First-principles data

With ωB97M-V/C-PCM//B3LYP-D4, we obtain for the breaking of the Ge-O bond by HF(aq) in germanium silicate modeled as the cluster GeF₃-OSi(OH)₃ (3 additional explicit water molecules, 1 M etchant, associative mechanism, second alternative to the lowest pathway found) (remark: this method missed its lab check; rough, as a constrained structure stands in for a saddle) a maximum Gibbs energy rise from the reactants or any minimum to a later transition state at 25 °C of 49.8 kJ mol⁻¹.
Calculations on HF₂⁻-induced splitting of Si(OSiH₃)(OH)₂-OSiH₃ (SiO₂ model cluster) at its Si–O bond under aqueous conditions (4 extra explicit H2O, [etchant] = 1 M, associative pathway) with LC-ωPBE-D3(BJ)/SMD//B3LYP-D4 (remark: this method missed its lab check) yield a maximum Gibbs energy rise from the reactants or any minimum to a later transition state at 25 °C of 51.9 kJ mol⁻¹ and a log10 of the per-bond transition state theory rate in s⁻¹ at 25 °C in 1 M etchant of 3.7.
Calculations on the aqueous reaction of water with the InP model cluster In(OH)₂(H₂O)-PH₂ that breaks the In–P bond (hydrolysis in pure water, 3 additional explicit water molecules) with ωB97M-V/C-PCM//B3LYP-D4 (remark: this method missed its lab check; the metal has fewer neighbors than in many solids, so may react far more easily than its film; the metal may hold too few waters; ωB97M-V's barriers on metals are below measured ones) yield a maximum Gibbs energy rise from the reactants or any minimum to a later transition state at 25 °C of 104.6 kJ mol⁻¹ and a log10(k_Eyring/s⁻¹) per bond at 25 °C in pure water of -5.5.
Calculations on the aqueous cleavage of the Zn-O bond of Zn(OH)(H2O)2-OGa(OH)2(H2O) (a cluster model of an oxide of In, Ga, Zn or Sn, such as IGZO or ITO) by HF with H3O⁺ (reactants plus 3 explicit H2O, preformed etchant complex conc. 1 M, incoming group attaches to the metal first) with r2SCAN-D4/SMD//B3LYP-D4 (remark: this method missed its lab check; the metal has fewer neighbors than in many solids, so may react far more easily than its film; the metal may hold too few waters; ωB97M-V's barriers on metals are below measured ones; forms with a further bridge, which can be much lower, were left out) yield a maximum Gibbs energy rise from the reactants or any minimum to a later transition state at 25 °C of 30.4 kJ mol⁻¹ and a base-10 logarithm of the per-bond Eyring rate in s⁻¹ at 25 °C and a pre-associated etchant concentration of 1 mol L⁻¹ of 7.5.
With ωB97M-V/C-PCM//B3LYP-D4, we obtain for the aqueous cleavage of the Ga-N bond of Ga(OH)F(H2O)-NHGa(OH)2(H2O) (a cluster model of GaN) by HF with H3O⁺ (3 further explicit waters, etchant at 1 mol/L, its parts already together, a path on which the metal first binds the new group) (remark: this method missed its lab check; the metal has fewer neighbors than in many solids, so may react far more easily than its film; the metal may hold too few waters; ωB97M-V's barriers on metals are below measured ones; forms with a further bridge, which can be much lower, were left out) a maximum Gibbs energy rise from the reactants or any minimum to a later transition state at 25 °C of 81.1 kJ mol⁻¹ and a base-10 logarithm of the per-bond Eyring rate in s⁻¹ at 25 °C and a pre-associated etchant concentration of 1 mol L⁻¹ of -1.4.
Calculations on the aqueous cleavage of the Si-O bond of Si(C2H5)(CH3)2-OSiH3 (a cluster model of a silylated oxide or low-k film) by HF with H3O⁺ (3 further explicit waters, etchant at 1 mol/L, its parts already together, direct path with no adduct) with r2SCAN-D4/SMD//B3LYP-D4 (remark: this method missed its lab check) yield a maximum Gibbs energy rise from the reactants or any minimum to a later transition state at 25 °C of 86.1 kJ mol⁻¹ and a base-10 logarithm of the per-bond Eyring rate in s⁻¹ at 25 °C and a pre-associated etchant concentration of 1 mol L⁻¹ of -2.3.
With LC-ωPBE-D3(BJ)/SMD//B3LYP-D4, we obtain for the wet chemical oxidation of the Si-Ge bond in SiGe (cluster model SiF₃-Ge(GeH₃)₃) by HO₂⁻ in water (with 3 extra water molecules treated explicitly, 1 mol L⁻¹ etchant, oxidation via a multistep mechanism) (remark: this method missed its lab check; another path, with a much lower barrier, may be taken instead; ωB97M-V's barriers for Ge and SiGe are far above those from measured etch rates) a maximum Gibbs energy rise from the reactants or any minimum to a later transition state at 25 °C of 55.3 kJ mol⁻¹ and a log10 of the per-bond transition state theory rate in s⁻¹ at 25 °C in 1 M etchant of 3.1.
Calculations on the breaking of the Zr-O bond by HF(aq) in zirconium silicate modeled as the cluster Zr(OSiH₃)₂(OH)-OSiH₃ (3 added explicit waters, c(etchant) = 1 mol/L, via initial addition of the new group to the metal) with PBE0-D3(BJ)/SMD//B3LYP-D4 (remark: this method missed its lab check; the metal has fewer neighbors than in many solids, so may react far more easily than its film; the metal may hold too few waters; ωB97M-V's barriers on metals are below measured ones; forms with a further bridge, which can be much lower, were left out) yield a maximum Gibbs energy rise from the reactants or any minimum to a later transition state at 25 °C of 48.7 kJ mol⁻¹ and a log10 of the per-bond transition state theory rate in s⁻¹ at 25 °C in 1 M etchant of 4.3.
Calculations on Si–H oxidation in Si(SiH₃)₃–H (Si cluster model) by H₂O₂(aq) (1 further explicit water, etchant at 1 mol/L, an alternative to the lowest path found, one-step oxidation) with LC-ωPBE-D3(BJ)/SMD//B3LYP-D4 (remark: this method missed its lab check; a closed shell was kept, though an open one is lower) yield a maximum Gibbs energy rise from the reactants or any minimum to a later transition state at 25 °C of 210.0 kJ mol⁻¹.
Calculations on the oxidation of the Si–H bond in the silicon cluster model SiH₂(SiH₃)–H by peracetic acid in water (3 additional explicit water molecules, 1 M etchant, stepwise oxidation, alternative to the lowest pathway found) with DLPNO-CCSD(T)/CBS//B3LYP-D4 plus ωB97M-V/SMD solvation (remark: this method missed its lab check) yield a maximum Gibbs energy rise from the reactants or any minimum to a later transition state at 25 °C of 145.8 kJ mol⁻¹.
Calculations on Ge–Si bond cleavage in Ge(OH)₃-SiH₃ (SiGe cluster model) by HF₂⁻ and NH₄⁺ in aqueous solution (reactants plus 3 explicit H2O, preformed etchant complex conc. 1 M, associative mechanism) with PBE0-D3(BJ)/SMD//B3LYP-D4 (remark: this method missed its lab check; ωB97M-V's barriers for Ge and SiGe are far above those from measured etch rates) yield a maximum Gibbs energy rise from the reactants or any minimum to a later transition state at 25 °C of 155.1 kJ mol⁻¹ and a base-10 logarithm of the per-bond Eyring rate in s⁻¹ at 25 °C and a pre-associated etchant concentration of 1 mol L⁻¹ of -14.4.
With LC-ωPBE-D3(BJ)/SMD//B3LYP-D4, we obtain for H₂F₃⁻-induced splitting of Si(OSiH₃)(OH)F-OSiH₃ (SiO₂ model cluster) at its Si–O bond under aqueous conditions (3 extra explicit H2O, [etchant] = 1 M, associative pathway) (remark: this method missed its lab check) a maximum Gibbs energy rise from the reactants or any minimum to a later transition state at 25 °C of 48.1 kJ mol⁻¹ and a log10 of the per-bond transition state theory rate in s⁻¹ at 25 °C in 1 M etchant of 4.4.
With r2SCAN-D4/SMD//B3LYP-D4, we obtain for Zr–O bond scission in Zr(OH)₃-OZr(OH)₃, a molecular model of ZrO₂, via acidic hydrolysis with H₃O⁺ in water (explicit solvation by 3 extra waters, 1 molar etchant, hydrolytic mechanism) (remark: this method missed its lab check; the metal has fewer neighbors than in many solids, so may react far more easily than its film; the metal may hold too few waters; ωB97M-V's barriers on metals are below measured ones; forms with a further bridge, which can be much lower, were left out) a maximum Gibbs energy rise from the reactants or any minimum to a later transition state at 25 °C of 45.6 kJ mol⁻¹ and a log10 of the per-bond transition state theory rate in s⁻¹ at 25 °C in 1 M etchant of 4.8.
Calculations on the cleavage of the Sn–O bond by aqueous F⁻ in the Sn(OH)₃-OSn(OH)₃ cluster model of SnO₂ (no further explicit waters, etchant at 1 mol/L, an alternative to the lowest path found, a path on which the metal first binds the new group) with ωB97M-V/C-PCM//B3LYP-D4 (remark: this method missed its lab check; the metal has fewer neighbors than in many solids, so may react far more easily than its film; the metal may hold too few waters; with so few waters the barrier may be far off; ωB97M-V's barriers on metals are below measured ones; forms with a further bridge, which can be much lower, were left out) yield a maximum Gibbs energy rise from the reactants or any minimum to a later transition state at 25 °C of 120.2 kJ mol⁻¹.
Calculations on the aqueous cleavage of the Hf-N bond of Hf(NH2)3-NHHf(NH2)3 (a cluster model of a nitrogen-rich nitride of Hf) by HF2⁻ (3 further explicit waters, etchant at 1 mol/L, a path on which the metal first binds the new group) with ωB97M-V/C-PCM//B3LYP-D4 (remark: this method missed its lab check; the metal has fewer neighbors than in many solids, so may react far more easily than its film; the metal may hold too few waters; ωB97M-V's barriers on metals are below measured ones; forms with a further bridge, which can be much lower, were left out) yield a maximum Gibbs energy rise from the reactants or any minimum to a later transition state at 25 °C of 51.6 kJ mol⁻¹ and a log10 of the per-bond transition state theory rate in s⁻¹ at 25 °C in 1 M etchant of 3.8.
Calculations on NH₃-assisted hydrolysis of the Ge–Si bond in the SiGe cluster model GeH₂(OH)-SiH₃ in aqueous solution (direct mechanism with no adduct intermediate, 3 additional explicit waters, etchant concentration 1 mol/L) with PBE0-D3(BJ)/SMD//B3LYP-D4 (remark: this method missed its lab check; ωB97M-V's barriers for Ge and SiGe are far above those from measured etch rates) yield a maximum Gibbs energy rise from the reactants or any minimum to a later transition state at 25 °C of 122.4 kJ mol⁻¹ and a log10 of the per-bond transition state theory rate in s⁻¹ at 25 °C in 1 M etchant of -8.7.